Compound & Space group & Case & Theory & Remark & Result \\
\hline
In$_{4}$Te$_{2}$SeS & #156 & +6.75% [0001]/[1$\bar{1}$00] shear strain & PBE+D3(BJ) & - & mean distance to the nearest neighbour 2.725 Å; shortest distance from S to its first shell of neighbours 2.606 Å; longest distance from S to its first shell of neighbours 2.608 Å \\
ZrNbF$_{6}$ & #225 & (001) plane strained biaxially by +3%, remaining dimensions unchanged & DFT-PBEsol & - & mean distance to the nearest neighbour 2.083 Å; shortest distance from Zr to its first shell of neighbours 2.056 Å; longest distance from Zr to its first shell of neighbours 2.109 Å \\
Cu$_{2}$FeGeS$_{4}$ & #42 & +1.5% [010]/[001] shear strain & DFT-PBE & - & mean distance to the nearest neighbour 2.296 Å; shortest distance from Fe to its first shell of neighbours 2.292 Å; longest distance from Fe to its first shell of neighbours 2.302 Å \\
W$_{2}$VS$_{5}$Se & - & freestanding sheet & DFT-PBE & - & mean distance to the nearest neighbour 2.401 Å; height between the outermost atoms 3.265 Å; lattice constant a 3.208 Å; lattice constant b 16.75 Å; mean distance from the V site to its 6 nearest neighbours 2.409 Å \\
δ-GaSe & - & (0001) plane strained biaxially by +2.4%, remaining dimensions unchanged & PBE+D3(BJ) & - & mean distance to the nearest neighbour 2.478 Å; shortest distance from Se to its first shell of neighbours 2.503 Å; longest distance from Se to its first shell of neighbours 2.504 Å \\
BiSbSeTe$_{2}$ & - & freestanding sheet, biaxially strained in plane by +1.5% & DFT-PBEsol & - & mean distance to the nearest neighbour 2.976 Å; height between the outermost atoms 7.182 Å; shortest distance from Te to its first shell of neighbours 2.993 Å; longest distance from Te to its first shell of neighbours 3.230 Å \\
TaNbO$_{5}$ & #6 & (010) plane strained biaxially by +2.4%, remaining dimensions unchanged & DFT-PBE & - & mean distance to the nearest neighbour 1.934 Å; shortest distance from Ta to its first shell of neighbours 1.946 Å; longest distance from Ta to its first shell of neighbours 2.211 Å \\
HfTi$_{3}$ & #44 & under uniaxial strain of +2.4% in the [100] direction, other dimensions fixed & DFT-PBEsol & - & mean distance to the nearest neighbour 2.897 Å; shortest distance from Ti to its first shell of neighbours 2.885 Å; longest distance from Ti to its first shell of neighbours 3.063 Å \\
GaBP2 & P3m1 & +2% uniaxial strain along [0001], other dimensions held & DFT-PBE & - & mean distance to the nearest neighbour 2.107 Å; shortest distance from P to its first shell of neighbours 2.008 Å; longest distance from P to its first shell of neighbours 2.406 Å \\
TiSSe & #156 & using the HfSSe cell parameters & rVV10 & - & mean distance to the nearest neighbour 2.542 Å; mean distance from the Ti site to its 6 nearest neighbours 2.572 Å \\
GaTe & - & sheet & DFT-PBEsol & - & mean distance to the nearest neighbour 2.546 Å; height between the outermost atoms 4.975 Å; lattice constant a 4.053 Å; mean distance from the Te site to its 3 nearest neighbours 2.664 Å \\
HfTe$_{2}$ & - & freestanding sheet, using the VTe$_{2}$ cell parameters & DFT-PBEsol & - & mean distance to the nearest neighbour 2.824 Å; height between the outermost atoms 3.945 Å; mean distance from the Hf site to its 6 nearest neighbours 2.824 Å \\
Ba$_{2}$LaCu$_{3}$O$_{7}$ & #47 & under uniaxial strain of +3% in the [001] direction, other dimensions fixed & DFT-PBEsol & - & mean distance to the nearest neighbour 2.102 Å; shortest distance from La to its first shell of neighbours 2.504 Å; longest distance from La to its first shell of neighbours 2.512 Å \\
Hf3Ti2Ga3 & P63/mcm & +1.6% biaxial strain in the (0001) plane, other dimensions held & DFT-PBEsol & - & mean distance to the nearest neighbour 2.742 Å; shortest distance from Hf to its first shell of neighbours 2.758 Å; longest distance from Hf to its first shell of neighbours 3.345 Å \\
Sn$_{3}$Si$_{2}$ & #8 & (001) plane strained biaxially by -3%, remaining dimensions unchanged & DFT (r2SCAN) & - & mean distance to the nearest neighbour 2.484 Å; shortest distance from Sn to its first shell of neighbours 2.527 Å; longest distance from Sn to its first shell of neighbours 2.797 Å \\
Mo$_{2}$Se$_{3}$Te & #156 & (0001) plane strained biaxially by +1.6%, remaining dimensions unchanged & PBE+D3(BJ) & - & mean distance to the nearest neighbour 2.574 Å; shortest distance from Mo to its first shell of neighbours 2.540 Å; longest distance from Mo to its first shell of neighbours 2.711 Å \\
AlN & - & freestanding sheet, +1.6% uniaxial strain along the shortest lattice vector & DFT-PBEsol & - & mean distance to the nearest neighbour 1.803 Å; height between the outermost atoms 0.000 Å; shortest distance from N to its first shell of neighbours 1.803 Å; longest distance from N to its first shell of neighbours 1.809 Å; transverse strain in the plane -0.774 % \\
MnSe & P63/mmc & on the lattice of MnTe & DFT-PBE & - & mean distance to the nearest neighbour 2.851 Å; mean distance from the Se site to its 6 nearest neighbours 2.851 Å \\
CsKTeCl$_{6}$ & #216 & +2% [110] uniaxial strain & DFT-PBE & doubtful & mean distance to the nearest neighbour 2.815 Å; mean transverse strain -0.508 % \\
rocksalt SiC & - & (001) plane strained biaxially by +3%, remaining dimensions unchanged & DFT-PBEsol & - & mean distance to the nearest neighbour 2.018 Å; shortest distance from Si to its first shell of neighbours 2.018 Å; longest distance from Si to its first shell of neighbours 2.079 Å \\
PdTaNbS6 & Cm & +2.25% uniaxial strain along [010], other dimensions held & PBE+D3(BJ) & - & mean distance to the nearest neighbour 2.404 Å; shortest distance from Ta to its first shell of neighbours 2.487 Å; longest distance from Ta to its first shell of neighbours 2.586 Å \\
VSn$_{2}$Se$_{6}$ & #164 & +2.25% [1$\bar{1}$00]/[0001] shear strain & PBE+D3(BJ) & - & mean distance to the nearest neighbour 2.651 Å; shortest distance from Se to its first shell of neighbours 2.556 Å; longest distance from Se to its first shell of neighbours 2.711 Å \\
MoCrNi$_{2}$ & #123 & (001) plane strained biaxially by +2.4%, remaining dimensions unchanged & DFT-PBE & doubtful & mean distance to the nearest neighbour 2.557 Å; shortest distance from Mo to its first shell of neighbours 2.612 Å; longest distance from Mo to its first shell of neighbours 2.731 Å \\
BaNi$_{2}$PbSi & #107 & using the BaNi$_{2}$GeSi cell parameters & DFT-PBE & - & mean distance to the nearest neighbour 2.527 Å; mean distance from the Pb site to its 4 nearest neighbours 2.581 Å \\